{"compound": "Ga2Al4N3Sb3", "space_group": "No. 156", "system": "pressurized to 1.5 GPa", "method": "rVV10", "density of states within about 0.4 eV of the Fermi energy [states/eV per atom]": 0.304}
{"compound": "AuAg9In2", "space_group": "Cmmm", "system": "+0.8% uniaxial strain along [100]", "method": "r2SCAN", "density of states within about 0.4 eV of the Fermi energy [states/eV per atom]": 0.280, "uniaxial stress σ (positive in tension) [GPa]": 0.890}
{"compound": "hexagonal Mg2Ni", "system": "-1.2% (10-10) biaxial strain", "method": "revPBE", "density of states within about 0.4 eV of the Fermi energy [states/eV per atom]": 0.491}
{"compound": "Sr3ZrRuO7", "space_group": "No. 107", "method": "r2SCAN+D3(BJ)", "density of states within about 0.4 eV of the Fermi energy [states/eV per atom]": 0.175, "spin polarisation of the electronic states near the Fermi level [%]": -85.66, "largest atomic spin magnetic moment [μB]": 1.191}
{"compound": "NbW3Se5Te3", "space_group": "Cm", "system": "+3% biaxial strain in the (100) plane", "method": "r2SCAN+rVV10", "remark": "doubtful", "density of states within about 0.4 eV of the Fermi energy [states/eV per atom]": 0.267}
{"compound": "NbMoS4", "space_group": "No. 164", "method": "LDA (VWN)", "remark": "doubtful: the average over energy may be far from the value at the Fermi level itself, and can even change the other way", "density of states within about 0.4 eV of the Fermi energy [states/eV per atom]": 0.354}
{"compound": "NbMnC", "space_group": "No. 30", "system": "+3.6% axial strain along [001] at fixed cross-section", "method": "PBEsol", "density of states within about 0.4 eV of the Fermi energy [states/eV per atom]": 0.649, "spin polarisation of the electronic states near the Fermi level [%]": 16.44, "largest atomic spin magnetic moment [μB]": 1.795, "ΔE vs. the undeformed cell [meV atom⁻¹]": 12.59, "uniaxial stress σ (positive in tension) [GPa]": 10.23}
{"compound": "TaNb3N4", "space_group": "Pmm2", "method": "r2SCAN", "density of states within about 0.4 eV of the Fermi energy [states/eV per atom]": 0.084, "energy per atom referenced to the Fmm2 atomic arrangement [meV atom⁻¹]": -0.229}